Task: estimate the r2SCAN on HSE06 geometries result for S on O's site in α-Al2O3 [R-3c] (charge +1, spin 1/2, about C2 symmetry, nucleus: O with 4 Al at 1.87 to 2.07 Å, 2.69 Å from the atom with the most spin, mean of 2 alike) (remark: this charge is never the stable one).
Answer: e²qQ/h for ¹⁷O 2.05 MHz and net unpaired spin inside the atomic Voronoi polyhedron 0.088 electrons